bismuth tungsten oxide (C2/m, monoclinic), -1% biaxial strain in the (100) plane by PBEsol => reciprocal of the direction-averaged inverse hole effective mass 1.937 m₀, strain energy Es 2.499 meV atom⁻¹, mean in-plane normal stress in the tension-positive convention -2.708 GPa